First-principles data

| formula | space group | theory | result |
|---|---|---|---|
| Li2PtO3 | C2/m | r²SCAN | average net Bader charge per Li atom 0.91 e; average net Bader charge per Pt atom 1.53 e; average net Bader charge per O atom -1.12 e |
| Ba5Cd2Sb5F | Cmcm | r2SCAN+rVV10 | average net Bader charge per Ba atom 1.34 e; average net Bader charge per Cd atom 0.15 e; average net Bader charge per Sb atom -1.22 e; average net Bader charge per F atom -0.88 e |
| FeAmO3 | Pnma | r2SCAN+U | average net Bader charge per Fe atom 1.88 e; average net Bader charge per Am atom 2.09 e; average net Bader charge per O atom -1.32 e |
| lithium monophosphide | No. 14 | r²SCAN | average net Bader charge per Li atom 0.88 e; average net Bader charge per P atom -0.88 e |
| Hf2NbOTi | No. 123 | r²SCAN | average net Bader charge per Hf atom 0.83 e; average net Bader charge per Ti atom 0.88 e; average net Bader charge per Nb atom -0.99 e; average net Bader charge per O atom -1.55 e |
| BaCl3Li | No. 221 | r²SCAN | average net Bader charge per Li atom 0.90 e; average net Bader charge per Ba atom 1.67 e; average net Bader charge per Cl atom -0.86 e |
| FeIr4Ru | No. 36 | r²SCAN | average net Bader charge per Fe atom 0.74 e; average net Bader charge per Ru atom 0.12 e; average net Bader charge per Ir atom -0.22 e |
| Ba2CaTe3 | No. 164 | r2SCAN+rVV10 | average net Bader charge per Ba atom 1.40 e; average net Bader charge per Ca atom 1.50 e; average net Bader charge per Te atom -1.43 e |